Simulation summary

According to DFT (r2SCAN), the (101) surface of LiMgGa in Pnma has a specific surface energy of 0.7 J m⁻².